formula; symmetry; functional; E_form [eV atom⁻¹]
Rb2CrVF6; I4/mmm; r2SCAN+U; -3.0